DFT results

## isolated Si⁰–Cr⁰ atom pair, b = 0 trajectory on the lowest electronic state found, as a function of relative translational energy
scalar-relativistic Hartree-Fock results
remark: not checked against measurements
classical turning point at 1000 eV: 0.4439 Å
classical turning point at 3000 eV: 0.2917 Å

## reaction of HF with Ge(OH)4 in water to give H2O and GeF(OH)3, 1 molar in pure water, molecules treated as undissociated, explicit solvent omitted
r2SCAN-D4/SMD//B3LYP-D4 results
remark: checked against only a few measurements; the continuum hydrates HF too weakly
ΔG_rxn at 25 °C: -23.5 kJ/mol

## pristine rutile TiO2(110) after adsorption of 3.5 HCl/nm², 1.15 nm² surface cell
HSE06//r2SCAN+rVV10 results
remark: a rebuilt layer, which a real surface needn't reach; sensitive to the slab's thickness
valence band edge of the top half of the slab, referenced to the vacuum level: -8.67 eV
conduction band minimum of the slab's upper half relative to vacuum: -5.19 eV

## hydroxylated β-Ga2O3(010), with 5.8 terminal OH and 5.8 bridging OH per nm², after adsorbing 2.9 HCl per nm², 1.37 nm² cell
r2SCAN+rVV10 results
q_O from Bader analysis before modification, averaged over surface O that will bond to 1 added H: -1.25 e
post-modification mean Bader charge of surface O bound to 1 added H: -1.25 e

## quartz (SiO2) (P3221, trigonal), Al-on-Si substitution adjacent to an O monovacancy (AlSi–VO), in the q = -1 charge state
r2SCAN results
remark: such values missed their lab check
initial-state O 1s core-level binding energy shift relative to the pristine crystal for an atom 3.4 Å from the defect center: -0.80 eV
initial-state O 1s core-level binding energy shift relative to the pristine crystal for an atom 3.7 Å from the defect center: -0.62 eV
O 1s binding energy shift from the defect-free crystal in the initial-state approximation, for one atom 3.8 Å from the defect centre (lower value of 2 site types at this distance): -0.90 eV
initial-state O 1s core-level shift (CLS, binding-energy scale) from pristine bulk for one atom in the shell 3.8 Å from the defect center, higher in value of the shell's 2 site classes: -0.59 eV

## β-Si3N4(0001) with 6.0 NH2 and 6.0 NH per nm², reaction N-H* + Si2Cl6 → N-SiCl3* + SiHCl3 (first ligand exchange; SiCl3 = trichlorosilyl), 1.50 nm² cell
HSE06-D3(BJ)//r2SCAN+rVV10 results
remark: r2SCAN+rVV10 missed its lab check on barriers; a higher saddle may lie on the way
ΔETS with reactants at infinite separation as reference: 0.18 eV
reverse activation energy from the adsorbed products: 2.08 eV

## diamond cubic Si, substitutional Mo atom (MoSi), net spin moment: 2 μB for charge 0, 1 μB for charge -1
HISS results
remark: one charge would lose its carrier to a band
generalized coordinate change ΔQ, charge states 0/-1: 0.64 amu^½ Å
max. atomic displacement, 0/-1: 0.04 Å

## reaction Ru(CO)5* + O* → Ru(CO)4* + CO2* on the Ru(0001) surface
harmonic transition-state theory on RPBE//rev-vdW-DF2 results
remark: only an estimate, as no saddle converged; a reactant or product has no intact minimum
log10 of the site-normalized backward rate constant in s⁻¹ at unit coverages, 300 °C: 5.1